DFT results

Crystal; Theory; Remark; Result
a-(Ta₂O₅)₀.₄₃₃(HfO₂)₀.₄₂₅(Al₂O₃)₀.₁₄₂; r2SCAN; a learned potential made the glass; static dielectric constant 15.9
a-Ge₁₁.₅Sb₂₄Se₂₃.₂S₄₁.₃ (at.%); HSE06; a learned potential made the glass; calculated gap without tail states 2.38 eV
amorphous P5Se70Te25; r²SCAN+rVV10; a learned potential made the glass; "density 4.636 g/cm³; Young's modulus 14.8 GPa; mean coordination 2.14; mean bond length 2.472 Å; formation energy 0.0851 eV/atom"
a-(HfO₂)₀.₉₄₂(La₂O₃)₀.₀₅₈; r²SCAN+rVV10; a learned potential made the glass; "density 9.103 g/cm³; Young's modulus 145 GPa; mean coordination of the cations 6.57; mean bond length 2.158 Å; formation energy -3.74 eV/atom"
amorphous La68Ta27Hf5 oxide; r²SCAN+rVV10; a learned potential made the glass; "density 6.904 g/cm³; Young's modulus 74.6 GPa; mean coordination of the cations 6.53; mean bond length 2.344 Å; formation energy -3.58 eV/atom"
a-Si₅B₁₀C₈₅ (at.%, ρ = 3.046 g/cm³); r²SCAN+rVV10; a learned potential made the glass; "Young's modulus 574 GPa; mean coordination 3.79; mean bond length 1.589 Å; formation energy 0.549 eV/atom; pressure 6.4 GPa"
a-As₂₁Te₅₀Se₂₉ (at.%); r²SCAN with HSE06's shift; a learned potential made the glass; refractive index at 1550 nm 3.954
amorphous W₄₀Mo₁₀Ti₁₀B₄₀ alloy (at.%); r2SCAN; a learned potential made the glass; "density 12.61 g/cm³; mean coordination 11.2; mean bond length 2.576 Å; formation energy -0.0962 eV/atom"
a-(ZnO)₀.₆₄(WO₃)₀.₂(SiO₂)₀.₁₆; r²SCAN+rVV10; a learned potential made the glass; "density 5.408 g/cm³; Young's modulus 67.9 GPa; mean coordination of the cations 4.47; mean bond length 1.900 Å; formation energy -2.05 eV/atom"
a-(In₂O₃)₀.₂₂(ZnO)₀.₄₃₉(GeO₂)₀.₃₄₁; r²SCAN with HSE06's shift; a learned potential made the glass; refractive index at 633 nm 1.995
amorphous Ge32As14Ga14S40; r²SCAN+D3; a learned potential made the glass; formation energy -0.253 eV/atom
amorphous Sb35As15Se45S5; r²SCAN with HSE06's shift; a learned potential made the glass; refractive index at 1550 nm 3.577
a-Fe₆₀Si₁₂B₂₈ (at.%); r2SCAN; a learned potential made the glass; "density 6.756 g/cm³; mean coordination 11.9; mean bond length 2.406 Å; formation energy -0.0523 eV/atom"
a-Si₀.₉₃B₀.₀₇O₀.₇₁₂N₀.₈₃₆; r²SCAN+rVV10; a learned potential made the glass; "density 2.661 g/cm³; Young's modulus 154 GPa; mean coordination of the cations 3.91; mean bond length 1.679 Å; formation energy -1.79 eV/atom"
a-Si₀.₄₅Y₀.₃₅B₀.₂O₁.₂₅₅N₀.₃₁₄; r²SCAN+rVV10; a learned potential made the glass; "density 3.518 g/cm³; Young's modulus 87.0 GPa; mean coordination of the cations 4.67; mean bond length 1.956 Å; formation energy -2.82 eV/atom"
a-(ZrO₂)₀.₆₁(Bi₂O₃)₀.₂₂(TiO₂)₀.₁₇₁; r²SCAN+rVV10; a learned potential made the glass; "density 6.589 g/cm³; Young's modulus 93.8 GPa; mean coordination of the cations 5.92; mean bond length 2.160 Å; formation energy -2.86 eV/atom"
amorphous Pb50Ba20Bi10Te20 oxide; r²SCAN with HSE06's shift; a learned potential made the glass; "calculated Tauc gap 2.91 eV; refractive index at 633 nm 2.191"
a-Ga₂₅Si₂₅Se₂₂S₂₈ (at.%); r²SCAN+rVV10; a learned potential made the glass; "density 3.464 g/cm³; Young's modulus 43.6 GPa; mean coordination 3.16; mean bond length 2.341 Å; formation energy -0.427 eV/atom"
a-Ge₅₀Te₂₀S₃₀ (at.%); r²SCAN with HSE06's shift; a learned potential made the glass; refractive index at 1550 nm 4.059
a-Ge₅₀As₁₉S₃₁ (at.%); r²SCAN+rVV10; a learned potential made the glass; "density 4.239 g/cm³; Young's modulus 45.8 GPa; mean coordination 3.19; mean bond length 2.402 Å; formation energy -0.0517 eV/atom"
a-Hf₀.₆Si₀.₄O₀.₈N₀.₈; r²SCAN with HSE06's shift; a learned potential made the glass; "calculated Tauc gap 3.69 eV; refractive index at 633 nm 2.190"
a-(Al₂O₃)₀.₅₉₄(B₂O₃)₀.₂₉₂(SiO₂)₀.₁₁₃; r²SCAN+rVV10; a learned potential made the glass; "density 2.696 g/cm³; Young's modulus 107 GPa; mean coordination of the cations 4.12; mean bond length 1.702 Å; formation energy -2.96 eV/atom"
a-Si₀.₉₅Zr₀.₀₅O₀.₀₆₈N₁.₂₈₈; r²SCAN with HSE06's shift; a learned potential made the glass; "calculated Tauc gap 3.65 eV; refractive index at 633 nm 2.062"
a-(ZrO₂)₀.₆₃(TiO₂)₀.₃₇; r²SCAN with HSE06's shift; a learned potential made the glass; "calculated Tauc gap 4.34 eV; refractive index at 633 nm 2.267"